Na2Mn2PAs (P4mm), spins alternating (110) planes by GGA-PBEsol -> density of states within about 0.4 eV of the Fermi level 0.799 states/eV per atom, largest spin moment on one atom 2.322 μB, energy relative to the ferromagnetic start 107.2 meV per Mn atom
Fe5B2Si (I4/mcm, tetragonal), -0.75% uniaxial strain along [001] by GGA-PBE -> density of states within about 0.4 eV of the Fermi level 0.847 states/eV per atom, spin polarisation near the Fermi level -39.98 %, largest spin moment on one atom 2.128 μB, energy relative to the unstrained cell 0.436 meV/atom, uniaxial stress, positive in tension -1.595 GPa